Calculated properties

Crystal  Space group  System  Functional  Seebeck coefficient (1e+18 cm⁻³ doping, 900 K) [μV/K]  Seebeck coefficient (1e+19 cm⁻³ doping, 900 K) [μV/K]  Seebeck coefficient (1e+20 cm⁻³ doping, 900 K) [μV/K]  Seebeck coefficient (1e+21 cm⁻³ doping, 900 K) [μV/K]
triclinic YPSe3S  P-1  electron carriers  r²SCAN with spin–orbit coupling  -686  -488  -292  -117